Computed values

Formula	Space group	Method	Calculated smallest direct gap [eV]	measured
GaInO3	No. 10	HSE06	2.306	GaInO3 (β-Ga2O3 type, C2/m): band gap = 3.3 eV (approximate)